Calculated properties

When interstitial O in β-Si3N4 [P63/m] (neutral, 1e20 defects/cm³, 300 K, relaxation-time approximation) is calculated with r2SCAN + T-matrix and Boltzmann transport (remark: this method missed its lab check; this method makes the pure crystal's conductivity far too high), the phonon frequency at 50% cumulative lattice thermal conductivity is 3.8 THz and the phonon mean free path ℓ at which the normalised accumulated κ is 50% is 390 nm. We ran r2SCAN on r2SCAN+rVV10 geometries on an F atom (bonded to C; one of 3 alike) of intact adsorbed CF3COOH on bare TiSi2 (001) substrate (C54 phase) (adsorption density 0.64 nm⁻²) (remark: the thin slab distorts; the surface is metastable, as it has a lower form) and found that its ground-state q_Bader(F) is -0.67 e, its Bader atomic charge q(F) in the core-hole final state, hole charge counted is 0.04 e, its number of electrons gained by the adsorbate on core-hole formation from Bader analysis, which overestimates the charge transfer is 0.32 and its full span of initial-state F 1s XPS shifts within the set of like atoms (highest − lowest) is 0.12 eV. We ran ωB97M-V/C-PCM//B3LYP-D4 with no outer waters and a literature proton hydration energy on the reaction [Hf(OH)5(H2O)]⁻(aq) ⇌ [Hf(OH)6]²⁻(aq) + H⁺(aq) (remark: the same calculation in ωB97M-V/SMD missed its lab check) and found that its −log Ka at 25 °C is 15.2. When MoF6 adsorbed on bare monoclinic HfO2(-111) (coverage 0.76 per nm², intact) is calculated with RPA+rSE@PBEsol//r2SCAN+rVV10 (remark: not checked against measurements; at best metastable, as a reacted form is lower in r2SCAN+rVV10), the E_slab+ads − E_slab − E_ads,free is -2.37 eV. We ran HSE06 on r2SCAN geometries on a Zn atom (bonded to 4 O at 1.94 to 2.03 Å) in non-crystalline In–Ga–Zn oxide with [In]:[Ga]:[Zn] = 4:1:1 (defect-free quenched configuration #3) (remark: such values missed their lab check; a learned potential made the glass) and found that its electric quadrupole interaction constant C_Q(⁶⁷Zn) is 22.8 MHz. We ran CCSD(T)//ωB97X-D3(BJ) on dissociative electron ionisation of an isolated NH3 molecule into NH2⁺, atomic hydrogen and 2 outgoing electrons and found that its thermochemical threshold Eth(0 K) is 15.66 eV. We ran r2SCAN-D4/SMD//B3LYP-D4 on the aqueous cleavage of the Si-H bond of Si(AsH2)(SiH3)(OH)-H (a cluster model of silicon with arsenic) by HF2⁻ (3 added explicit waters, c(etchant) = 1 mol/L, along the associative path) (remark: this method missed its lab check; the change with temperature is unreliable) and found that its base-10 logarithm of the per-bond Eyring rate in s⁻¹ at 80 °C and an etchant concentration of 1 mol L⁻¹ is 4.8. We ran r2SCAN+rVV10 on Ru_4 cluster on α-cristobalite SiO2(101) with 4.9 single silanols per nm² (most stable flat-lying geometry) (remark: the flat form isn't level) and found that its minimum Ru-Ru interatomic distance in the cluster is 2.23 Å, its minimum distance to surface O atoms is 2.23 Å, its net atomic charge summed over the cluster, Bader method is 0.10 e, its net Hirshfeld spin moment of the cluster is 0.0 Bohr magnetons and its E_adh (vs. isolated cluster at its as-adsorbed geometry, positive if bound) is 1.71 eV. We ran LAK on r2SCAN geometries on an O atom (bonded to 3 In and 1 Zn at 2.09 to 2.23 Å) in InGaZnO4 in a low-density amorphous state at 4.75 g/cm³ (defect-free quenched configuration #5) (remark: such values missed their lab check; a learned potential made the glass; the sign means little, as η is near 1) and found that its C_Q(¹⁷O) is -1.81 MHz. When the etch step *TiF2 + *O + HF(g) + H2O(g) → *TiF2-F + *O-H + H2O(g) (HF splitting its H-F bond over TiF2 and O, with H2O as the proton's relay) on fluorinated anatase TiO2(101), with 5.2 terminal F and 5.2 bridging F per nm² (cell area 1.16 nm²) is calculated with rev-vdW-DF2//r2SCAN+rVV10 (remark: not checked against measurements; a higher saddle may lie on the way; the saddle covers only a later part of the step), the energy barrier from the adsorbed state is 0.75 eV, the energy of the transition state relative to the isolated reactants is 0.00 eV and the highest overall barrier between any state and a later state, with the desorption step counted is 1.39 eV. When Zn on Ni's site in NiSi [Pnma] is calculated with RPBE on r2SCAN geometries (remark: not checked against measurements), the defect formation energy of dissolved Zn, chemical potentials fixed by bulk Zn and bulk Ni is 2.19 eV. We ran transition-state theory with Eckart tunneling on PBE0-D3(BJ)//ωB97X-D3(BJ) on the gas-phase abstraction Cu(iPr-amd) + OH → Cu(CH3CH(CH2)NC(CH3)NCH(CH3)CH3) + H2O (iPr-amd: N,N'-diisopropylacetamidinate) (remark: not checked against measurements; in ωB97M-V at 300 °C it's limited by collisions, so only an upper bound; overstated, as the saddle lies below the reactants; the pair may be trapped as a complex) and found that its log10 of the bimolecular rate constant in cm³/(molecule·s) at 100 °C (high-pressure limit) is -9.3, its log10 of the bimolecular rate constant in cm³/(molecule·s) at 200 °C (high-pressure limit) is -9.2, its log10 of the bimolecular rate constant in cm³/(molecule·s) at 300 °C (high-pressure limit) is -9.2 and its log10 of the bimolecular rate constant in cm³/(molecule·s) at 400 °C (high-pressure limit) is -9.1.